Calculated properties

gas-phase reaction Al(N(CH3)2)(CH3)2 → Al(CH3) + N(CH3)3
functional: RPBE//PBE0-D3(BJ)
remark: not checked against measurements
reaction enthalpy at 298 K: 231.3 kJ/mol